Calculated properties

| Formula | Symmetry | System | Functional | Remark | Result | measured |
|---|---|---|---|---|---|---|
| Ca3Zn3BiSb2H3 | R3 | - | PBEsol | - | average high-frequency dielectric constant 13.41; n_∞ (orientational average) 3.663 | - |
| trigonal BaGa4O8Sr | P-31m | - | PBEsol | - | average high-frequency dielectric constant 3.552; n_∞ (orientational average) 1.885; refractive index difference n_e − n_o -0.070 | - |
| MgGa4O7 | C2/c | at 1.5 GPa | r²SCAN+D3(BJ)-ATM | - | average high-frequency dielectric constant 3.213; n_∞ (orientational average) 1.792 | - |
| monoclinic LiNaSSeZn | Cm | - | PBEsol | - | average high-frequency dielectric constant 5.317; n_∞ (orientational average) 2.306 | - |
| In7AlP8 | R3m | - | PBEsol | doubtful | average high-frequency dielectric constant 10.89; average lattice thermal conductivity at 300 K 30.96 W/mK; 300 K lattice thermal conductivity (LTC) transverse to the c axis 34.05 W/mK; κ_L,c(300 K) 24.78 W/mK; average κ_L at 300 K (isotopically pure) 31.12 W/mK; n_∞ (orientational average) 3.301 | - |
| CsTaO3 | Pm-3m | - | r2SCAN | - | average high-frequency dielectric constant 5.695; n_∞ (orientational average) 2.386; refractive index difference n_e − n_o 0.000 | - |
| monoclinic Br4CaRa | C2/m | - | PBEsol | - | average high-frequency dielectric constant 3.541; n_∞ (orientational average) 1.882 | - |
| tetragonal Br5Cs2HfI | I4mm | +2% uniaxial strain along [110] | r²SCAN+D3(BJ) | - | average high-frequency dielectric constant 3.203; n_∞ (orientational average) 1.790 | - |
| orthorhombic Mg3S2Se | Cmcm | - | PBEsol | - | average high-frequency dielectric constant 5.949; n_∞ (orientational average) 2.439 | - |
| rhombohedral HgP2Rb4 | R-3m | - | GAM | doubtful | average high-frequency dielectric constant 4.859; n_∞ (orientational average) 2.204 | - |
| rhombohedral BiKSeTe | R3m | - | PBEsol | - | average high-frequency dielectric constant 10.70; n_∞ (orientational average) 3.271 | - |
| orthorhombic MgPb4S3Se2 | Imm2 | - | PBEsol | doubtful | average high-frequency dielectric constant 15.82; n_∞ (orientational average) 3.978 | - |
| diamond (carbon) | - | - | PBEsol | - | average high-frequency dielectric constant 5.873; n_∞ (orientational average) 2.424; refractive index difference n_e − n_o 0.000 | electronic permittivity 5.5 (diamond, table mostly at 300 K), refractive index 2.42 (diamond, average index); C (graphite, P63/mmc): size of the birefringence 0.5 (single crystal) |
| hexagonal Al5C3N | P63mc | +1% biaxial strain in the (0001) plane | AK13 | - | average high-frequency dielectric constant 6.391; n_∞ (orientational average) 2.528 | - |
| Rb2BaSrI6 | R3 | - | r²SCAN+D4 | - | average high-frequency dielectric constant 2.872; n_∞ (orientational average) 1.695; refractive index difference n_e − n_o -0.005 | - |
| rhombohedral GeO6SnZn2 | R3 | - | HLE16 | - | average high-frequency dielectric constant 3.633; n_∞ (orientational average) 1.906 | - |
| hexagonal AsBeK | P-6m2 | - | PBEsol | doubtful | average high-frequency dielectric constant 6.943; n_∞ (orientational average) 2.635 | - |
| orthorhombic Br2LiO4Sb3 | Amm2 | on the lattice of LiSb3O4Cl2 | r²SCAN+D4 | - | average high-frequency dielectric constant 5.981; n_∞ (orientational average) 2.446 | - |
| monoclinic In2O2Sr2Te3 | C2/m | - | r2SCAN | doubtful | average high-frequency dielectric constant 8.257; n_∞ (orientational average) 2.873 | - |
| cubic AlIn3N4 | P-43m | - | r²SCAN+D4 | doubtful | average high-frequency dielectric constant 6.760; n_∞ (orientational average) 2.600 | - |
| tetragonal O5Sc2Sr3Te | P4/mmm | - | r²SCAN+D3(BJ)-ATM | - | average high-frequency dielectric constant 4.663; n_∞ (orientational average) 2.159; refractive index difference n_e − n_o -0.015 | - |
| hexagonal baria | P63mc | - | EV93 | - | average high-frequency dielectric constant 3.685; n_∞ (orientational average) 1.919; refractive index difference n_e − n_o 0.022 | BaO (Fm-3m): electronic permittivity 4 (square of refractive index), refractive index 1.98 (at 589.3 nm, 293 K) |
| CsBe4P3 | P4/mmm | - | AK13 | - | average high-frequency dielectric constant 6.682; n_∞ (orientational average) 2.585 | - |
| Mg2Cd4SeTe5 | P3m1 | - | GAM | doubtful | average high-frequency dielectric constant 8.012; n_∞ (orientational average) 2.831 | - |